Computed values

compound, space group, case, functional, result
hexagonal Y3Ni2MnAl3, "P-62m, no. 189", "under biaxial strain of -2.25% in the (0001) plane, other dimensions fixed", MS-B86bl, density of states within about 0.2 eV of the Fermi level 0.641 states/eV per atom; spin polarisation near the Fermi level 17.98 %; largest spin moment on one atom 2.923 μB
cubic WIrCu4, "F-43m, no. 216", -, AM05, density of states within about 0.2 eV of the Fermi level 0.596 states/eV per atom